DFT results

optB88-vdW predicts that ordered Sn0.25Ge0.75 in R3m, rhombohedral (+0.5% biaxial strain in the (0001) plane) has a DOS within ~0.2 eV of EF of 0.072 states/eV per atom.